When free-standing single layer of 1T-HfS2 with one Hf atom missing is calculated with r²SCAN+rVV10 (remark: such values missed their lab check), the (2−/0) defect level above the top of the valence band is 1.22 eV, the (2−/0) defect level below the bottom of the conduction band is 0.41 eV and the absolute (0/-2) transition level (vacuum level = 0) is -5.49 eV. We ran G0W0 from r²SCAN + r²SCAN relaxation energies on interstitial Cu in monoclinic HfO2 (P21/c) (remark: a lower state may be missing; less sure for a partly filled d or f shell; the host's gap may be too narrow; not converged with the cell's size; not checked against measurements) and found that its (2+/3+) defect level above the top of the valence band is 0.84 eV, its (+/2+) defect level above the top of the valence band is 2.46 eV and its (−/+) defect level above the top of the valence band is 5.03 eV. We ran DD-RSH-CAM on La incorporated on the W sublattice in tungstenite (WS2) (P6_3/mmc, #194) (remark: the carriers may be the host's own; not converged with the cell's size; less sure for a partly filled d or f shell; this method missed its lab check) and found that its acceptor ionization energy (−/0) is 0.36 eV, its (−/0) defect level below the bottom of the conduction band is 1.26 eV, its (2−/−) defect level above the top of the valence band is 0.75 eV and its (2−/−) defect level below the bottom of the conduction band is 0.87 eV. We ran DD-r²SCAN on As incorporated on the Ga sublattice in β-Ga2O3 (lowest-energy configuration for each charge state) (remark: its two charges lie on unlike sites or axes; not checked against measurements) and found that its (0/2+) defect level above the top of the valence band is 4.03 eV, its pressure derivative of the (+2/0) level position above the valence-band maximum is 26 meV/GPa and its ∂(E_CBM − ε(+2/0))/∂P is 19 meV/GPa. We ran r²SCAN+rVV10 on the C interstitial embedded within the layer of free-standing monolayer InSe (remark: the same atoms are lower as another defect; such values missed their lab check) and found that its (0/+) defect level above the top of the valence band is 0.61 eV, its donor ionization energy (0/+) is 1.47 eV, its absolute (+1/0) transition level (vacuum level = 0) is -5.66 eV, its acceptor ionization energy (−/0) is 1.46 eV, its (−/0) defect level below the bottom of the conduction band is 0.61 eV and its absolute (0/-1) transition level (vacuum level = 0) is -4.81 eV. We ran HSE on B on Si's site next to a vacancy of Si in diamond cubic Si (Fd-3m) (net spin 1 μB at charge 0 and 2 μB at charge -1) (remark: the spin is unsure) and found that its acceptor ionization energy (−/0) is 0.75 eV and its (−/0) defect level below the bottom of the conduction band is 0.39 eV. We ran DD-RSH-CAM on La incorporated on the Ga sublattice in gallium nitride (GaN) (remark: less sure for a partly filled d or f shell) and found that its (0/+) defect level above the top of the valence band is 0.47 eV and its donor ionization energy (0/+) is 3.17 eV. When Sn incorporated on the As sublattice in aluminum arsenide (AlAs) is calculated with DD-RSH-CAM (remark: a charge may not be stable; this method missed its lab check), the (+/2+) defect level above the top of the valence band is 0.05 eV and the (+/2+) defect level below the bottom of the conduction band is 2.19 eV. We ran HSE on Ca incorporated on the Si sublattice in tetragonal GeSi3 (P-4m2, #115) (chemically ordered alloy, 2g lattice site, coordination shell of 2 Si and 2 Ge with mean radius 2.38 Å) (remark: may be too deep; a charge may not be stable; this method missed its lab check) and found that its (2−/−) defect level above the top of the valence band is 0.75 eV and its (2−/−) defect level below the bottom of the conduction band is 0.17 eV. When substitutional N at the O site in a-InGaZnO with In:Ga:Zn = 1:1:2 (O site, original bond lengths Zn–O 1.98 Å, In–O 2.11 Å, Zn–O 2.13 Å, In–O 2.21 Å) is calculated with r²SCAN (remark: a learned potential made the glass; not checked against measurements, and a related check on crystals missed; one site in one model), the (−/+) defect level above the top of the valence band is 0.60 eV. When a vacant O site in monoclinic hafnium zirconium oxide (HfZrO4) (Pc, #7) (chemically ordered alloy, most stable configuration at every charge state) is calculated with r²SCAN (remark: its two charges lie on unlike sites or axes; not checked against measurements), the (0/+) defect level above the top of the valence band is 3.09 eV, the pressure derivative of the (+1/0) level position above the valence-band maximum is -6 meV/GPa and the ∂(E_CBM − ε(+1/0))/∂P is 19 meV/GPa. We ran HSE on a Ta interstitial defect in monoclinic gallium aluminum nitride (GaAl7N8) (Cm, #8) (ordered alloy) (remark: a lower state may be missing; spin-orbit coupling matters here, and is left out; less sure for a partly filled d or f shell; a charge may not be stable; the host's gap may be too narrow; this method missed its lab check) and found that its (2+/3+) defect level above the top of the valence band is 2.96 eV, its (2+/3+) defect level below the bottom of the conduction band is 2.27 eV, its (+/2+) defect level above the top of the valence band is 2.97 eV and its (+/2+) defect level below the bottom of the conduction band is 2.25 eV. We ran HSE on Os incorporated on the Si sublattice in β-Si3N4 (total magnetic moment 2 μB for q = -4 and 1 μB for q = -5, metastable configuration at q = -5) (remark: one charge is never the lowest (negative U); the spin is unsure; an unsure charge correction) and found that its (5−/4−) defect level above the top of the valence band is 5.26 eV and its (5−/4−) defect level below the bottom of the conduction band is 0.51 eV. When C incorporated on the O sublattice in rhombohedral YOF (R-3m, #166) is calculated with G0W0 from r²SCAN + r²SCAN relaxation energies (remark: the host's gap may be too narrow; not converged with the cell's size; not checked against measurements), the (2−/−) defect level above the top of the valence band is 4.79 eV. We ran HSE on As incorporated on the O sublattice in ferroelectric orthorhombic ZrO2 (substitutional site 4a, first coordination shell 3 × Zr and 1 × O, average site-to-neighbour distance 2.23 Å) (remark: the host's gap may be too narrow; not checked against measurements) and found that its (+/3+) defect level above the top of the valence band is 2.67 eV, its (+/3+) defect level below the bottom of the conduction band is 2.85 eV, its (−/+) defect level above the top of the valence band is 3.28 eV and its (−/+) defect level below the bottom of the conduction band is 2.25 eV. We ran HSE on F incorporated on the C sublattice in 4H-SiC (lowest-energy configuration for each charge state) (remark: not checked against measurements) and found that its (0/+) defect level above the top of the valence band is 2.89 eV, its pressure derivative of the (+1/0) level position above the valence-band maximum is 10 meV/GPa and its ∂(E_CBM − ε(+1/0))/∂P is -8 meV/GPa.